Simulation summary

Ga$_2$AuLa (space group No. 63) by r²SCAN → D(E$_F$) with spin-orbit interaction 0.25 per eV per atom
Al$_2$Cu$_5$Pt (space group No. 55) by r²SCAN → D(E$_F$) with spin-orbit interaction 0.32 per eV per atom, cohesive energy with SOC 4.31 eV/atom